Calculated properties

When CH3CH2I* dissociation into CH2CH2I* + H* on the Rh(111) surface at an acac coverage of 1.9 nm⁻² (1.57 nm² cell, acac: acetylacetonate) is calculated with harmonic transition-state theory on optB88-vdW//rev-vdW-DF2 (remark: the same calculation in rev-vdW-DF2 missed its lab check on clean surfaces' barriers), the log10 of the forward rate constant in s⁻¹ at 200 °C is 2.0, the log10 of the forward rate constant in s⁻¹ at 300 °C is 3.8 and the log10 of the forward rate constant in s⁻¹ at 400 °C is 5.0.